{"compound": "SrZn2Ga2", "space_group": "I4/mmm", "method": "DFT-r2SCAN", "plasma energy [eV]": 6.04, "root-mean-square Fermi velocity [×10⁵ m/s]": 9.51, "ρ_0λ product [×10⁻¹⁶ Ω m²]": 13.1, "lowest free-carrier plasma energy [eV]": 5.71, "largest intraband plasma frequency [eV]": 6.65, "resistivity scaling figure of merit ρλ for the best axis [×10⁻¹⁶ Ω m²]": 11.7}
{"compound": "Co1 Ir1 Ru1 W1", "space_group": "Pmmm", "method": "DFT-r2SCAN", "plasma energy [eV]": 4.30, "root-mean-square Fermi velocity [×10⁵ m/s]": 4.46, "ρ_0λ product [×10⁻¹⁶ Ω m²]": 13.1, "lowest free-carrier plasma energy [eV]": 3.17, "largest intraband plasma frequency [eV]": 5.01, "resistivity scaling figure of merit ρλ for the best axis [×10⁻¹⁶ Ω m²]": 10.1}
{"compound": "Fe3 Mn1 Si4", "space_group": "R3", "method": "DFT-r2SCAN", "plasma energy [eV]": 1.76, "root-mean-square Fermi velocity [×10⁵ m/s]": 1.55, "ρ_0λ product [×10⁻¹⁶ Ω m²]": 28.4, "lowest free-carrier plasma energy [eV]": 1.65, "largest intraband plasma frequency [eV]": 1.81, "resistivity scaling figure of merit ρλ for the best axis [×10⁻¹⁶ Ω m²]": 26.2}
{"compound": "Cr1 Ni12 Zn3", "space_group": "P4/mmm", "method": "DFT-r2SCAN", "plasma energy [eV]": 3.54, "root-mean-square Fermi velocity [×10⁵ m/s]": 2.60, "ρ_0λ product [×10⁻¹⁶ Ω m²]": 13.2, "lowest free-carrier plasma energy [eV]": 2.60, "largest intraband plasma frequency [eV]": 3.92, "resistivity scaling figure of merit ρλ for the best axis [×10⁻¹⁶ Ω m²]": 11.0}
{"compound": "Al2 Mn1 Pt8", "space_group": "C2/m", "method": "DFT-r2SCAN", "plasma energy [eV]": 2.76, "root-mean-square Fermi velocity [×10⁵ m/s]": 2.56, "ρ_0λ product [×10⁻¹⁶ Ω m²]": 19.0, "lowest free-carrier plasma energy [eV]": 2.42, "largest intraband plasma frequency [eV]": 3.07, "resistivity scaling figure of merit ρλ for the best axis [×10⁻¹⁶ Ω m²]": 16.2}
{"compound": "Ga4 La1 Zn1", "space_group": "P6/mmm", "method": "DFT-r2SCAN", "plasma energy [eV]": 5.11, "root-mean-square Fermi velocity [×10⁵ m/s]": 8.05, "ρ_0λ product [×10⁻¹⁶ Ω m²]": 16.0, "lowest free-carrier plasma energy [eV]": 3.63, "largest intraband plasma frequency [eV]": 5.70, "resistivity scaling figure of merit ρλ for the best axis [×10⁻¹⁶ Ω m²]": 13.1}
{"compound": "Al1 Ga1 Pt4 Sc2", "space_group": "P4/mmm", "method": "DFT-r2SCAN", "plasma energy [eV]": 6.08, "root-mean-square Fermi velocity [×10⁵ m/s]": 7.45, "ρ_0λ product [×10⁻¹⁶ Ω m²]": 10.2, "lowest free-carrier plasma energy [eV]": 6.06, "largest intraband plasma frequency [eV]": 6.13, "resistivity scaling figure of merit ρλ for the best axis [×10⁻¹⁶ Ω m²]": 10.1}
{"compound": "As1 Hf1 P1 Zr1", "space_group": "P6₃mc", "method": "DFT-r2SCAN", "plasma energy [eV]": 3.04, "root-mean-square Fermi velocity [×10⁵ m/s]": 5.22, "ρ_0λ product [×10⁻¹⁶ Ω m²]": 30.2, "lowest free-carrier plasma energy [eV]": 2.37, "largest intraband plasma frequency [eV]": 3.32, "resistivity scaling figure of merit ρλ for the best axis [×10⁻¹⁶ Ω m²]": 26.1}
{"compound": "Ba2 Bi3 Ca1 Pt4", "space_group": "P-4m2", "method": "r2SCAN+rVV10", "plasma energy [eV]": 3.21, "root-mean-square Fermi velocity [×10⁵ m/s]": 4.83, "ρ_0λ product [×10⁻¹⁶ Ω m²]": 23.9, "lowest free-carrier plasma energy [eV]": 1.97, "largest intraband plasma frequency [eV]": 3.67, "resistivity scaling figure of merit ρλ for the best axis [×10⁻¹⁶ Ω m²]": 18.2}
{"compound": "Ca3Au14Bi", "space_group": "P3m1", "method": "DFT-r2SCAN", "plasma energy [eV]": 2.65, "root-mean-square Fermi velocity [×10⁵ m/s]": 4.44, "ρ_0λ product [×10⁻¹⁶ Ω m²]": 35.8, "lowest free-carrier plasma energy [eV]": 2.26, "largest intraband plasma frequency [eV]": 2.82, "resistivity scaling figure of merit ρλ for the best axis [×10⁻¹⁶ Ω m²]": 32.7}
{"compound": "Au3 Ca1 In3", "space_group": "Pmmn", "method": "DFT-r2SCAN", "plasma energy [eV]": 4.84, "root-mean-square Fermi velocity [×10⁵ m/s]": 8.16, "ρ_0λ product [×10⁻¹⁶ Ω m²]": 18.1, "lowest free-carrier plasma energy [eV]": 4.35, "largest intraband plasma frequency [eV]": 5.55, "resistivity scaling figure of merit ρλ for the best axis [×10⁻¹⁶ Ω m²]": 13.5}
{"compound": "Cu4 Ga1 Ge1", "space_group": "Cmcm", "method": "DFT-r2SCAN", "plasma energy [eV]": 6.90, "root-mean-square Fermi velocity [×10⁵ m/s]": 9.11, "ρ_0λ product [×10⁻¹⁶ Ω m²]": 9.84, "lowest free-carrier plasma energy [eV]": 5.70, "largest intraband plasma frequency [eV]": 7.51, "resistivity scaling figure of merit ρλ for the best axis [×10⁻¹⁶ Ω m²]": 8.54}
{"compound": "YTi4Ru5", "space_group": "P4/mmm", "method": "DFT-r2SCAN", "plasma energy [eV]": 4.14, "root-mean-square Fermi velocity [×10⁵ m/s]": 6.16, "ρ_0λ product [×10⁻¹⁶ Ω m²]": 18.9, "lowest free-carrier plasma energy [eV]": 3.27, "largest intraband plasma frequency [eV]": 4.52, "resistivity scaling figure of merit ρλ for the best axis [×10⁻¹⁶ Ω m²]": 16.4}
{"compound": "Al1 Cr1 Fe1 V1", "space_group": "F-43m", "method": "DFT-r2SCAN", "plasma energy [eV]": 2.72, "root-mean-square Fermi velocity [×10⁵ m/s]": 2.10, "ρ_0λ product [×10⁻¹⁶ Ω m²]": 16.1, "spin polarization of the current [%]": -100}
{"compound": "In4 La1 Pd2 Sr1", "space_group": "Amm2", "method": "DFT-r2SCAN", "plasma energy [eV]": 3.59, "root-mean-square Fermi velocity [×10⁵ m/s]": 4.93, "ρ_0λ product [×10⁻¹⁶ Ω m²]": 20.0, "lowest free-carrier plasma energy [eV]": 3.46, "largest intraband plasma frequency [eV]": 3.72, "resistivity scaling figure of merit ρλ for the best axis [×10⁻¹⁶ Ω m²]": 18.3}
{"compound": "SrRu4P12", "space_group": "Im-3", "method": "DFT-r2SCAN", "plasma energy [eV]": 1.79, "root-mean-square Fermi velocity [×10⁵ m/s]": 3.04, "ρ_0λ product [×10⁻¹⁶ Ω m²]": 54.6}
{"compound": "Pd1 Sr4 Zn1", "space_group": "C2/c", "method": "DFT-r2SCAN", "plasma energy [eV]": 2.36, "root-mean-square Fermi velocity [×10⁵ m/s]": 3.30, "ρ_0λ product [×10⁻¹⁶ Ω m²]": 32.7, "lowest free-carrier plasma energy [eV]": 1.72, "largest intraband plasma frequency [eV]": 2.84, "resistivity scaling figure of merit ρλ for the best axis [×10⁻¹⁶ Ω m²]": 24.7}
{"compound": "C15 HfZn2", "space_group": "Fd-3m", "method": "DFT-r2SCAN", "plasma energy [eV]": 4.25, "root-mean-square Fermi velocity [×10⁵ m/s]": 4.98, "ρ_0λ product [×10⁻¹⁶ Ω m²]": 14.4, "spin polarization of the current [%]": 2}
{"compound": "Co2 Ge2 La1 Mg1", "space_group": "P4mm", "method": "DFT-r2SCAN", "plasma energy [eV]": 3.06, "root-mean-square Fermi velocity [×10⁵ m/s]": 3.59, "ρ_0λ product [×10⁻¹⁶ Ω m²]": 20.6, "lowest free-carrier plasma energy [eV]": 1.98, "largest intraband plasma frequency [eV]": 3.48, "resistivity scaling figure of merit ρλ for the best axis [×10⁻¹⁶ Ω m²]": 16.6}
{"compound": "TiPdPtGa", "space_group": "F-43m", "method": "DFT-r2SCAN", "plasma energy [eV]": 4.05, "root-mean-square Fermi velocity [×10⁵ m/s]": 3.62, "ρ_0λ product [×10⁻¹⁶ Ω m²]": 11.6}
{"compound": "Al1 Rh2 Ti1", "space_group": "Fm-3m", "method": "DFT-r2SCAN", "plasma energy [eV]": 3.63, "root-mean-square Fermi velocity [×10⁵ m/s]": 3.14, "ρ_0λ product [×10⁻¹⁶ Ω m²]": 12.4}
{"compound": "Ba4LaTa10O30", "space_group": "Imm2", "method": "DFT-r2SCAN", "plasma energy [eV]": 1.70, "root-mean-square Fermi velocity [×10⁵ m/s]": 3.93, "ρ_0λ product [×10⁻¹⁶ Ω m²]": 70.9, "lowest free-carrier plasma energy [eV]": 1.04, "largest intraband plasma frequency [eV]": 2.30, "resistivity scaling figure of merit ρλ for the best axis [×10⁻¹⁶ Ω m²]": 40.5}
{"compound": "Al6 Ni2 Y3", "space_group": "Im-3m", "method": "DFT-r2SCAN", "plasma energy [eV]": 2.22, "root-mean-square Fermi velocity [×10⁵ m/s]": 3.76, "ρ_0λ product [×10⁻¹⁶ Ω m²]": 39.5}
{"compound": "Nb7 Zn6", "space_group": "R-3m", "method": "DFT-r2SCAN", "plasma energy [eV]": 2.14, "root-mean-square Fermi velocity [×10⁵ m/s]": 2.71, "ρ_0λ product [×10⁻¹⁶ Ω m²]": 31.0, "lowest free-carrier plasma energy [eV]": 1.72, "largest intraband plasma frequency [eV]": 2.33, "resistivity scaling figure of merit ρλ for the best axis [×10⁻¹⁶ Ω m²]": 27.1}
{"compound": "Ga5 Sc4 Ti1", "space_group": "P4/mmm", "method": "DFT-r2SCAN", "plasma energy [eV]": 3.20, "root-mean-square Fermi velocity [×10⁵ m/s]": 4.45, "ρ_0λ product [×10⁻¹⁶ Ω m²]": 25.5, "lowest free-carrier plasma energy [eV]": 2.59, "largest intraband plasma frequency [eV]": 3.47, "resistivity scaling figure of merit ρλ for the best axis [×10⁻¹⁶ Ω m²]": 21.3}
{"compound": "Ag3 Se8 Sn4", "space_group": "C2/m", "method": "r2SCAN+rVV10", "plasma energy [eV]": 3.64, "root-mean-square Fermi velocity [×10⁵ m/s]": 5.95, "ρ_0λ product [×10⁻¹⁶ Ω m²]": 22.7, "lowest free-carrier plasma energy [eV]": 3.49, "largest intraband plasma frequency [eV]": 3.78, "resistivity scaling figure of merit ρλ for the best axis [×10⁻¹⁶ Ω m²]": 21.3}
{"compound": "Ca4 Ga2 Mg1 Zn1", "space_group": "R-3m", "method": "DFT-r2SCAN", "plasma energy [eV]": 4.11, "root-mean-square Fermi velocity [×10⁵ m/s]": 6.24, "ρ_0λ product [×10⁻¹⁶ Ω m²]": 18.7, "lowest free-carrier plasma energy [eV]": 4.09, "largest intraband plasma frequency [eV]": 4.15, "resistivity scaling figure of merit ρλ for the best axis [×10⁻¹⁶ Ω m²]": 18.1}
{"compound": "ordered Ni₃In₀.₂Al₀.₈", "space_group": "P4/mmm", "method": "DFT-r2SCAN", "plasma energy [eV]": 3.91, "root-mean-square Fermi velocity [×10⁵ m/s]": 3.55, "ρ_0λ product [×10⁻¹⁶ Ω m²]": 13.4, "lowest free-carrier plasma energy [eV]": 3.49, "largest intraband plasma frequency [eV]": 4.10, "resistivity scaling figure of merit ρλ for the best axis [×10⁻¹⁶ Ω m²]": 12.1}
{"compound": "In1 La3 Ru1", "space_group": "P2₁/m", "method": "DFT-r2SCAN", "plasma energy [eV]": 2.34, "root-mean-square Fermi velocity [×10⁵ m/s]": 3.01, "ρ_0λ product [×10⁻¹⁶ Ω m²]": 29.1, "lowest free-carrier plasma energy [eV]": 2.02, "largest intraband plasma frequency [eV]": 2.50, "resistivity scaling figure of merit ρλ for the best axis [×10⁻¹⁶ Ω m²]": 25.9}
{"compound": "Bi1 O6 Pd1 Sn1", "space_group": "P-31c", "method": "DFT-r2SCAN", "plasma energy [eV]": 1.93, "root-mean-square Fermi velocity [×10⁵ m/s]": 2.18, "ρ_0λ product [×10⁻¹⁶ Ω m²]": 32.0, "lowest free-carrier plasma energy [eV]": 1.83, "largest intraband plasma frequency [eV]": 2.11, "resistivity scaling figure of merit ρλ for the best axis [×10⁻¹⁶ Ω m²]": 24.7}
{"compound": "Ga4 Sn1 Zn1", "space_group": "C2/m", "method": "DFT-r2SCAN", "plasma energy [eV]": 6.26, "root-mean-square Fermi velocity [×10⁵ m/s]": 9.13, "ρ_0λ product [×10⁻¹⁶ Ω m²]": 12.1, "lowest free-carrier plasma energy [eV]": 5.42, "largest intraband plasma frequency [eV]": 6.71, "resistivity scaling figure of merit ρλ for the best axis [×10⁻¹⁶ Ω m²]": 11.0}
{"compound": "Cs1 Pa1 Se2", "space_group": "P2₁/m", "method": "r2SCAN+rVV10", "plasma energy [eV]": 0.66, "root-mean-square Fermi velocity [×10⁵ m/s]": 0.98, "ρ_0λ product [×10⁻¹⁶ Ω m²]": 143, "lowest free-carrier plasma energy [eV]": 0.28, "largest intraband plasma frequency [eV]": 0.93, "resistivity scaling figure of merit ρλ for the best axis [×10⁻¹⁶ Ω m²]": 74.9}